According to PET-OMATPES, in a cluster expansion on structures that the potential relaxed and DFT didn't, HfTi2Ni9 (R-3m) (pair: Hf Ti) has an energy of ordering from the cluster expansion of a machine-learned force field of -6 meV atom⁻¹.
According to PET-MAD, in a cluster expansion on structures that the potential relaxed and DFT didn't, orthorhombic Sr$_{4}$CaPtIn$_{2}$ (Fmmm, orthorhombic) (pair: In Pt) has an energy of ordering from the cluster expansion of a machine-learned force field of 21 meV atom⁻¹.